We ran vdW-DF-cx on Pd₃Co₂Si₁₀ in Immm (remark: doubtful: it includes the strain energy of another functional's geometry) and found that its formation energy is -0.30 eV/atom.
We ran GGA-PBEsol on the Al₃ZnPt₄ (1 0 0) surface in I4/mmm (4.0 Å thick) and found that its surface energy is 1.77 J/m2.
When BaAu2Sn in R-3m is calculated with r²SCAN, the lattice constant a is 4.785 Å and the lattice constant c is 16.91 Å.
When the (110) surface of SrLa4 in I4/mmm (7.8 Å film) is calculated with r²SCAN+D3(BJ)+SOC, the work function is 2.71 eV.
When TiCr₂Ag₂Se₆ in P3̄1m is calculated with HSEsol, the largest spin moment on one atom is 3.164 μB.
When N substituting for O (site 6 of 6) in SrO6Br2 in Cc (1 in 24) is calculated with r²SCAN, the substitution energy is 4.44 eV.
We ran r²SCAN on Al₅Se₈ in F4̄3m and found that its density of states within about 0.4 eV of the Fermi level is 0.440 states/eV per atom.
We ran GGA-PBEsol on a thin (110)-oriented layer of PdPtFe₃Mn (~8 Å thick, indexed on the ordered crystal's axes, outermost Mn replaced by Cr) (remark: doubtful) and found that its magnetic moment is 0.94 μB/atom.
We ran mBEEF on a neutral Na vacancy in NaRbO in P4/nmm (vs. pure elements, 24 atoms/cell) (remark: doubtful: it includes the strain energy of another functional's geometry) and found that its formation energy is 2.24 eV.
We ran r²SCAN on a neutral Sb-on-P antisite in InAlPSb in P3m1 (36-atom cell) and found that its density of states within about 0.4 eV of the Fermi level is 0.056 states/eV per atom.
We ran GGA-PBEsol on a (10-10) film of Ca2RhZn3 (about 9 Å thick (on the ordered crystal's own axes)) and found that its density of states within about 0.2 eV of the Fermi level is 0.568 states/eV per atom.
We ran r²SCAN+rVV10 on a neutral Cr vacancy in Cr₂Zr₃N₅ in C2/m (30 atoms/cell) and found that its density of states within about 0.4 eV of the Fermi level is 0.252 states/eV per atom, its spin polarisation near the Fermi level is -3.69 %, its net spin moment of the cell is 11.46 μB and its largest spin moment on one atom is 2.429 μB.